Calculated properties

crystal; symmetry; case; method; remark; result
clean (111) facet of Cu; -; "reaction HfCl4 → HfCl3* + Cl* at a full inhibitor layer of benzotriazole (bound by benzotriazole → C6H4N3* + ½ H2; 4.7 per nm²), 10 Pa gas pressure, 1.48 nm² cell"; transition-state theory on rev-vdW-DF2//r2SCAN+rVV10; "not checked against measurements; from a constrained structure, not a true saddle; the product can fall back, so it assumes a further step that takes 1 s; with estimated vibrations"; "common logarithm of the net per-site reaction rate in s⁻¹ at 150 °C, competition from other reactions ignored -40.6; common logarithm of the net per-site reaction rate in s⁻¹ at 250 °C, competition from other reactions ignored -35.2; common logarithm of the net per-site reaction rate in s⁻¹ at 350 °C, competition from other reactions ignored -31.4"
CF₃ on p(2×2)-O/Ir(111), 0.25 ML O in fcc hollows; -; coverage 0.98 × 10¹⁴ cm⁻², molecular state; vdW-DF2; a bond of the surface opens; shortest bond length between an C atom of the adsorbate and an O atom of the surface 1.29 Å
OH⁻ attack in aqueous solution that breaks the Si–Si bond of SiHF-Si on a (100)-type edge of a ten-atom silicon cage passivated with hydrogen; -; 3 additional explicit water molecules, 1 M etchant, associative mechanism; LC-ωPBE-D3(BJ)/SMD//B3LYP-D4; "this method missed its lab check; the change with temperature is unreliable; rough, as its top isn't a saddle"; log10(k_Eyring/s⁻¹) per bond at 80 °C with 1 mol/L etchant 4.8
monoclinic HfO₂; P2₁/c, monoclinic; Moᵢ center, total magnetic moment 0 μB for q = 0 and 1 μB for q = -1, metastable configuration at q = 0; HSE; -; "trap level Et − Ev (0/-) 4.83 eV; trap depth Ec − Et (0/-) 0.89 eV"
hydroxylated monoclinic ZrO2(-111), with 4.5 bridging OH per nm²; -; reaction O-H* + HfCl4 → O-HfCl3* + HCl (first ligand exchange), 1.33 nm² cell; HSE06-D3(BJ)//r2SCAN+rVV10; r2SCAN+rVV10 missed its lab check on barriers; "transition state energy with respect to the isolated reactants -2.65 eV; activation energy of the reverse reaction starting from an intermediate 1.03 eV; overall energy barrier including desorption (largest rise from any state to a later one) 1.38 eV"
ZrP; Fm-3m; -; TASK; not checked against measurements; "total Fermi surface area, summed over both spins 32.5 Å⁻²; ⟨vF⟩ 9.34 ×10⁵ m/s; g(EF), electronic density of states per atom at the Fermi level 0.430 states/(eV atom)"
phenol adsorbed on Si0.5Ge0.5(100)-(2×1), with one H on each dimer atom; -; coverage 0.82 × 10¹⁴ cm⁻², molecular state; rev-vdW-DF2//r2SCAN+rVV10; "not checked against measurements; one random arrangement of the alloy"; electronic adsorption energy ΔE_ads, exothermic negative -0.36 eV
rutile SnO2; P42/mnm; Mg on Sn's site, charge -1, spin 1/2, about Cs symmetry, nucleus: Sn with 6 O at 2.06 to 2.07 Å, 4.82 Å from the atom with the most spin, mean of 2 alike; r2SCAN on HSE06 geometries; the isotropic part lacks core polarization; "isotropic component of the tin-119 hyperfine tensor 22.4 MHz; anisotropic part (A∥ − a)/2 of the ¹¹⁹Sn hyperfine interaction -0.39 MHz"
free-standing (101) slab of tetragonal (P42/nmc) ZrO₂ with 6 cation layers; -; hkl for a 3.6 × 3.6 × 5.2 Å cell, adsorbate-free, 2 Zr → La substitution + 1 O vacancy per 45 Å² cell, La in cation layer 1 from the surface; one-shot HSE06 on r2SCAN+rVV10 orbitals and geometries; "not checked against measurements; the k-mesh can miss a band edge"; "E_vac − E_VBM at the surface closest to the dopants 7.45 eV; ionization energy (IE) on the side opposite the dopants 7.88 eV; electron affinity (EA) at the face closest to the dopants 1.93 eV; EEA at the face opposite the dopant side 2.35 eV; theoretical band gap (counting any surface states) 5.5 eV"
a-Ga₂O₃; -; "O atom (bonded to 3 Ga; 3.46 Å from the defect) at an O vacancy (charge 0; the missing O was bonded to 3 Ga; nearest metals Ga at 1.2 Å, Ga at 1.9 Å, Ga at 2.5 Å, Ga at 3.3 Å and Ga at 3.4 Å)"; r²SCAN; "such values missed their lab check; a learned potential made the glass; includes a lasting rearrangement of the glass"; "nuclear quadrupole coupling constant C_Q of ¹⁷O 6.22 MHz; EFG asymmetry parameter η 0.35"
a shorted capacitor of polar (Pca21) ZrO2 (001) between CoAl(110) electrodes; -; 8 cation planes thick, CsCl-type CoAl strained to fit the film, abrupt single-domain model, polarization counted from cubic fluorite, at the interface that the polarization points toward; r2SCAN+rVV10; "not checked against measurements; the electrode is strained by up to 6.5%; the film reconstructed here"; "distance between the film's outermost cation plane and the first electrode plane 2.45 Å; buckling Δz of the first electrode plane 1.00 Å; Bader charge per unit area of the electrode half nearer the interface -1.05 e/nm²; average net Bader charge of the outermost O in the film -1.33 e; greatest out-of-plane protrusion of the film's O atoms past its interfacial cation layer 0.48 Å"
gas-phase reaction ZrCp2(OMe)2 → ZrCp2(OMe) + OMe; -; -; a collision-limit estimate on PBE0-D3(BJ); not checked against measurements; "maximum possible log10 k∞ at 200 °C, k∞ in s⁻¹ -21.8; maximum possible log10 k∞ at 300 °C, k∞ in s⁻¹ -14.7; maximum possible log10 k∞ at 400 °C, k∞ in s⁻¹ -9.7"
unsupported 3-cation-layer Hf₀.₅Zr₀.₅O₂ (100) slab cleaved from the monoclinic P21/c phase; -; plane-by-plane Hf/Zr ordering, uncovered surfaces; one-shot HSE06 on r2SCAN+rVV10 orbitals and geometries; "not checked against measurements; it may have no barrier to the lower form; only metastable; the k-mesh can miss a band edge"; "χ (from bulk CBM, face with higher E_vac) 3.27 eV; electron affinity measured from the bulk EC to the lower of the two surface vacuum levels 2.11 eV"
gas-phase reaction GaMe2F → GaMe2 + F; -; -; PBE0-D3(BJ); -; "Ga-F internuclear distance to the outgoing ligand in the undissociated reactant 1.770 Å; Wiberg-Mayer bond order to the leaving group (total) 0.67; reciprocal of the compliance constant of the bond that breaks 357 N/m; Σq_Bader over the atoms of the leaving ligand, reactant state -0.76 e; bond snapping energy (electronic, unrelaxed fragments) 569 kJ/mol"
amorphous InGaZnO_x (In/Ga/Zn molar ratio 1/2/1); -; "O atom (bonded to 2 In and 1 Ga; 3.23 Å from the defect) at interstitial H (charge -1; as H on metal; nearest metals In at 1.8 Å, In at 2.6 Å, In at 3.2 Å, In at 3.4 Å and Ga at 3.4 Å)"; LAK on r2SCAN geometries; "such values missed their lab check; a learned potential made the glass; usually not the lowest form at this charge"; nuclear quadrupole coupling constant C_Q of ¹⁷O 3.74 MHz
wz-AlN:Mg,Ti with 16.7% Mg and 16.7% Ti as percentages of all cation sites; -; zero stress, one Al₃₂Mg₈Ti₈N₄₈ special quasirandom structure (SQS); GGA-PBEsol; -; stiffened longitudinal acoustic velocity along c 9.04 km/s
fluorinated (101̄0) facet of wurtzite-phase ZnO carrying 11.9 F per square nanometre; -; reaction Zn* + F* + Hacac(g) → Zn(acac)* + HF(g) at a top Zn atom (originally bonded to 4 F and 1 O), cell area 1.34 nm²; ωB97M-V//r2SCAN+rVV10; "not checked against measurements; the surface is metastable, as it has a lower form"; energy change on ligand uptake -0.85 eV
wurtzite AlN; -; (0001) film at -1% biaxial strain; r2SCAN+rVV10; -; "volume per cation site 20.44 Å3; lattice parameter ratio c/a 1.627; average internal parameter u 0.3790; in-plane film stress, averaged over the two in-plane directions (tensile > 0) -5.1 GPa"
damiaoite (PtIn₂); -; (001)-oriented single crystal, current direction [110], completely diffuse boundary scattering at the surfaces; r2SCAN + a Boltzmann size-effect model; "not checked against measurements; its bulk resistivity comes from a calculation that missed its lab check"; "electrical resistivity at T = 295 K for a square cross-section interconnect line with 5 nm width 26.0 μΩ cm; electrical resistivity at T = 295 K for a square cross-section interconnect line with 10 nm width 15.6 μΩ cm; electrical resistivity at T = 295 K for a square cross-section interconnect line with 20 nm width 10.4 μΩ cm"
hexagonal GaN; -; Fe(Ga)-V(N) pair, charge 0, spin 2, about Cs symmetry, nucleus: Ga with 4 N at 1.91 to 1.96 Å, 3.21 Å from the atom with the most spin, mean of 2 alike; r2SCAN on HSE06 geometries; -; "⁶⁹Ga quadrupole coupling constant -8.46 MHz; net spin within the atom's Voronoi cell 0.007 electrons"
Lu2AlSi2; Immm; r2SCAN structure, axes a < b < c; r2SCAN + Boltzmann transport with a constant mean free path; not checked against measurements; "orbital MR (B ⊥ I, Bλ = 100 T nm, three-axis average) 1.4 %; orbital MR (B ⊥ I, Bλ = 1000 T nm, three-axis average) 37 %; longitudinal orbital magnetoresistance Δρ/ρ at Bℓ = 100 T nm, averaged over three axes 0.59 %; longitudinal orbital magnetoresistance Δρ/ρ at Bℓ = 1000 T nm, averaged over three axes 13 %"
cubic Ca1 Pb3; Pm3̄m, cubic; after r2SCAN structural relaxation; PBEsol + Boltzmann transport with a constant mean free path; "the same calculation in r2SCAN missed its lab check; the lattice has imaginary phonons at 295 K in one or more functionals"; "effective carrier density derived from the magnitude of the averaged Hall coefficient at 295 K 0.280 ×10²² cm⁻³; Hall mobility per nm of mean free path at 295 K 10.2 cm²/Vs"
NiSi; Pnma; free-standing 0.67 nm thick (010) film, 4 atomic layers, with 3.5 H atoms/nm² adsorbed in an ordered layer on the top face; r²SCAN; -; DOS at EF per conductor atom 0.325 states/(eV atom)
gas-phase reaction SiMe3(OH) → SiMe2(OH) + Me; -; -; PBE0-D3(BJ); -; "Si-C internuclear distance to the outgoing ligand in the undissociated reactant 1.870 Å; Wiberg-Mayer bond order to the leaving group (total) 0.85; reciprocal of the compliance constant of the bond that breaks 286 N/m; Σq_Bader over the atoms of the leaving ligand, reactant state -0.72 e; bond snapping energy (electronic, unrelaxed fragments) 427 kJ/mol"